According to vdW-DF2, a Se-on-Sb substitution (next to 1 Al and 3 In) in trigonal In2AlAsSb2 (space group P3m1) (1 in 8) (remark: doubtful: it includes the strain energy of another functional's geometry) has an energy of substitution of -0.81 eV.